Calculated properties

We ran PBEsol+D3 on BaAlInSe2Te2 [Ama2, orthorhombic] (remark: doubtful: it includes the strain energy of another functional's geometry) and found that its excess enthalpy over a mechanical mixture of Cccm BaAl2Se2Te2 and Cccm BaIn2Se2Te2 is 3.656 meV atom⁻¹.